{"formula": "gaseous In(CH2SiMe3)Cl2", "case": "name: dichloro(trimethylsilylmethyl)indium", "xc": "G0W0@ωB97X-D3(BJ)//ωB97X-D3(BJ)", "remark": "not checked against measurements", "binding energy of occupied level 2 (counted from the highest, with levels of like energy grouped) [eV]": 11.2, "binding energy of occupied level 3 (counted from the highest, with levels of like energy grouped) [eV]": 11.3, "binding energy of occupied level 4 (counted from the highest, with levels of like energy grouped) [eV]": 11.6, "binding energy of occupied level 5 (counted from the highest, with levels of like energy grouped) [eV]": 12.1, "binding energy of occupied level 6 (counted from the highest, with levels of like energy grouped) [eV]": 12.3, "binding energy of occupied level 7 (counted from the highest, with levels of like energy grouped) [eV]": 14.0}